{"formula": "alpha-quartz GeO2", "case": "V(O)–H(i) pair, charge 0, spin 1/2, about C1 symmetry, nucleus: O with 2 Ge at 1.72 to 1.81 Å, 1.81 Å from the atom with the most spin", "xc": "r2SCAN on HSE06 geometries", "remark": "this charge is never the stable one; in a test radical the isotropic part was over 25% off the all-electron value", "¹⁷O Fermi contact term [MHz]": -39.1, "uniaxial hyperfine constant b of the oxygen-17 nucleus (A∥ = a + 2b) [MHz]": -11.4}
{"formula": "t-phase HfO2 (P42/nmc) with 6.25% La (cation-site basis) and 1.56% compensating O vacancies (O-site basis)", "case": "clamped to the polar phase's (111) plane at -3% biaxial strain, in its own lowest orientation, one quasi-random Hf30La2O63 cell", "xc": "r2SCAN+rVV10", "remark": "not checked against measurements; the tetragonal cell is distorted, and is tetragonal only on average", "one third of the trace of the optical dielectric tensor": 4.74}
{"formula": "amorphous 1:1:2 indium-gallium-zinc oxide", "case": "H atom (neighbours Zn at 1.53 Å (which has 3 O), In at 1.97 Å (5 O); nearest O at 2.52 and 2.65 Å) at interstitial H (charge -1; as H on metal; nearest metals Zn at 1.5 Å, In at 2.0 Å, In at 3.3 Å, Zn at 3.6 Å and In at 3.7 Å)", "xc": "r²SCAN", "remark": "such values missed their lab check, which had only other elements; a learned potential made the glass; usually not the lowest form at this charge; includes a lasting rearrangement of the glass", "²H NMR quadrupolar coupling parameter C_Q [MHz]": 0.108, "ηQ": 0.05}
{"formula": "Sn replacing Ga, with added H, close to the interface of the a-SiO2/a-InGaZnO4 heterostructure, model no. 2", "case": "6.3 Å into the amorphous InGaZnO4 from interface 1", "xc": "HISS", "remark": "one site in one model; not checked against measurements", "E_bind of H (isolated-atom reference, positive = stable against loss of the atom), EF at the amorphous InGaZnO4 VBM [eV]": 6.38, "binding energy of H relative to a free H atom (positive if bound), Fermi level at midgap of amorphous InGaZnO4 [eV]": 4.61, "Eb(H) at EF = EC of a-InGaZnO4 (vs. free H atom, Eb > 0 means bound) [eV]": 2.83}
{"formula": "amorphous-state HfF4", "case": "1.39 nm² cell", "xc": "HSE06-D3(BJ)//r2SCAN+rVV10", "remark": "one site of one small amorphous model", "energy of the slab's highest occupied electronic state, with the vacuum level at zero [eV]": -11.54, "conduction band minimum of the slab relative to vacuum [eV]": -3.45}
{"formula": "hydroxylated monoclinic HfO2(-111), with 2.3 terminal OH and 2.3 bridging OH per nm²", "case": "reaction O-H* + (O)2Hf(C5H5)(NMe2)* → (O)3Hf(C5H5)* + HNMe2 (later ligand exchange; following O-H* + HfCp(NMe2)3 → O-Hf(C5H5)(NMe2)2* + HNMe2 and then O-H* + O-Hf(C5H5)(NMe2)2* → (O)2Hf(C5H5)(NMe2)* + HNMe2; the grafted Hf is bonded to three O of the surface), 1.31 nm² cell", "xc": "rev-vdW-DF2//r2SCAN+rVV10", "remark": "not checked against measurements", "energy change of reaction, final state = separated products [eV]": 1.24, "E_rxn, adsorbed final state, no desorption [eV]": 0.03, "product desorption energy [eV]": 1.21}
{"formula": "Al_W in W(110)/a-HfO2/W(110) (O excess of 6.2 nm⁻²)", "case": "in the electrode's outer plane at interface 1, at a site bonded to 2 O + 6 W, 8.8×10¹³ per cm²", "xc": "r²SCAN", "remark": "one site in one model; includes a wider rearrangement of the stack; only its sign was checked against measurements", "Δφbn (positive if EWF rises) [eV]": 0.01}
{"formula": "amorphous 3:1:1 indium-gallium-zinc oxide", "case": "In atom (neighbours O at 2.02, 2.11, 2.19 and 2.19 Å; H at 1.91 Å; nearest metal In at 3.04 Å; 1.91 Å from the defect) at interstitial H (charge -1; as H on metal; nearest metals In at 1.9 Å, In at 1.9 Å, Ga at 2.7 Å, Zn at 3.0 Å and Zn at 3.0 Å)", "xc": "r²SCAN", "remark": "such values missed their lab check, which had only other elements; a learned potential made the glass; usually not the lowest form at this charge; includes a lasting rearrangement of the glass", "quadrupole coupling constant C_Q of ¹¹⁵In [MHz]": -238, "ηQ": 0.72}
{"formula": "product complex of the gas-phase ligand exchange TaF5 + Al(N(CH3)2)3 → Ta(N(CH3)2)F4 + Al(N(CH3)2)2F", "case": "singlet", "xc": "ωB97M-V//ωB97X-D3(BJ)", "remark": "not checked against measurements", "H_rel (298 K, separated reactants as zero) [kJ mol⁻¹]": -254.5}
{"formula": "PtSi", "sg": "Pnma", "case": "Ni(Si) defect", "xc": "GGA-PBEsol", "remark": "the crystal distorts easily, so it may depend on the cell", "relaxation volume in a 192-site supercell [Å^3]": -4.2, "shortest defect–Si distance [Å]": 2.40, "off-center displacement of the Ni defect atom [Å]": 0.18, "Bader net charge of the nickel atom forming the defect [e]": 0.02}
{"formula": "the reaction CH3CH(C)CH3* → CH3C(C)CH3* + H* on Al/Co-terminated CoAl(110)", "xc": "RPBE//rev-vdW-DF2", "barrier height from the adsorbed reactant to the transition state [eV]": 0.79}
{"formula": "H-transfer step from adsorbed C2H5 to the Co(0001) surface, C2H5* → C2H4* + H*", "xc": "optB88-vdW//rev-vdW-DF2", "remark": "not checked against measurements", "ΔE_rxn (species adsorbed separately) [eV]": -0.32}
{"formula": "AlN (wurtzite), Sc content 25% of cation sites", "case": "(0001) film at -2% biaxial strain, one quasi-random Al36Sc12N48 cell, single domain", "xc": "r2SCAN+rVV10", "remark": "not checked against measurements", "stiffness tensor element c11 [GPa]": 355, "stiffness tensor element c12 [GPa]": 168, "stiffness tensor element c13 [GPa]": 134, "stiffness tensor element c33 [GPa]": 302, "stiffness tensor element c44 [GPa]": 93}
{"formula": "amorphous 5:1:3 indium-gallium-zinc oxide", "case": "O atom (bonded to 2 In and 2 Zn at 1.99 to 2.26 Å), defect-free, quenched sample 3", "xc": "HSE06 on r2SCAN geometries", "remark": "such values missed their lab check; a learned potential made the glass", "¹⁷O QCC (C_Q) [MHz]": -3.13}
{"formula": "180° domain boundary on (21-30) in wurtzite AgI", "case": "an IDB* with a kink every 2½ cells, whose step moves those kinks", "xc": "HSE06 on r2SCAN+rVV10 geometries", "remark": "not checked against measurements; small changes of the gap are unreliable", "calculated band gap (of a single domain, on the supercell's k-mesh) [eV]": 2.53, "calculated band gap (with the walls, on the supercell's k-mesh) [eV]": 2.46, "ΔE_VBM relative to a single domain [eV]": -0.02, "conduction band edge relative to a single domain's [eV]": -0.09}
{"formula": "rutile TiO2 with 1 Mg for Ti and 2 interstitial H in 16 formula units", "case": "lowest arrangement found, stress-free, space group P-1, the ideal rutile cell's axes a ≤ b", "xc": "LDA", "remark": "the same calculation in PBEsol on the r2SCAN+rVV10 structure missed its lab check; the rutile cell can't hold a distortion that may lower it", "optical dielectric constant ε_opt (E ∥ a)": 6.69, "clamped-ion permittivity along the b axis": 6.80, "high-frequency dielectric constant along c": 8.01}